DFT results

r2SCAN gives a dilute Y solute in Ti6Si2B (P-62m) (remark: it replaces Ti) an enthalpy of solution at saturation of 1.75 eV and a solute-induced volume change of 12.0 Å³ per solute atom.
r2SCAN gives the (0001) surface of C14 MgCo2 (P63/mmc) (ending in half a plane of Co over Mg) an electron work function of 3.4 eV.